Computed values

When the (100) surface of orthorhombic Co₂NiSi₆ (cobalt nickel silicide) in Immm (film thickness 5.7 Å) is calculated with PBEsol, the density of electronic states g(E) within roughly 0.2 eV on either side of the Fermi level is 0.499 states/eV per atom.
When NbFeZn2 in P4/mmm is calculated with PBEsol, the density of electronic states g(E) within roughly 0.2 eV on either side of the Fermi level is 0.518 states/eV per atom, the Fermi-surface average of v_F is 4.448 10⁵ m/s, the spin polarization around the Fermi energy is -19.02 % and the largest single-site spin moment (m_max) is 2.527 μB.
We ran BLYP on the (100) orthorhombic PdNiGeSi surface in Pmn2₁ (film thickness 5.2 Å) (remark: doubtful) and found that its density of electronic states g(E) within roughly 0.2 eV on either side of the Fermi level is 0.416 states/eV per atom.
When the (10-10) surface of hexagonal TiCoSi (titanium cobalt silicide) in P-62m (film thickness 10.3 Å) is calculated with PBEsol, the density of electronic states g(E) within roughly 0.2 eV on either side of the Fermi level is 1.010 states/eV per atom.
When hexagonal NiCu intermetallic in P-6m2 is calculated with LDA (remark: doubtful), the density of electronic states g(E) within roughly 0.2 eV on either side of the Fermi level is 0.817 states/eV per atom.
We ran PBEsol on a (11-20) film of Ce2NAs (about 8 Å thick (on the ordered crystal's own axes)) and found that its density of electronic states g(E) within roughly 0.2 eV on either side of the Fermi level is 2.971 states/eV per atom.
When the (010) surface of orthorhombic WNb intermetallic in Cmmm (film thickness 18.2 Å) is calculated with r²SCAN, the density of electronic states g(E) within roughly 0.2 eV on either side of the Fermi level is 0.742 states/eV per atom.
We ran r²SCAN on ZrSeTe in P3m1 and found that its density of electronic states g(E) within roughly 0.2 eV on either side of the Fermi level is 0.181 states/eV per atom and its Fermi-surface average of v_F is 3.941 10⁵ m/s.
We ran optB88-vdW on cubic LiRuGa₂ intermetallic in Fm-3m and found that its density of electronic states g(E) within roughly 0.2 eV on either side of the Fermi level is 0.438 states/eV per atom and its Fermi-surface average of v_F is 6.989 10⁵ m/s.
We ran r²SCAN+SOC on the (001) surface of cubic NaTl intermetallic in Fd-3m (film thickness 5.8 Å) (remark: doubtful) and found that its density of electronic states g(E) within roughly 0.2 eV on either side of the Fermi level is 0.725 states/eV per atom.
When the (001) surface of CoNiSi4 in C2/m (19.3 Å film) is calculated with PBEsol, the density of electronic states g(E) within roughly 0.2 eV on either side of the Fermi level is 0.286 states/eV per atom.
When tetragonal Al₂CoCu intermetallic in P4/mmm is calculated with PBE, the density of electronic states g(E) within roughly 0.2 eV on either side of the Fermi level is 0.485 states/eV per atom and the Fermi-surface average of v_F is 4.378 10⁵ m/s.